Computed values

Q: What does TM give for Mg5Se2Te3 [I-4m2] (+0.8% uniaxial strain along [001])?
A: The V/N is 30 Å^3/atom.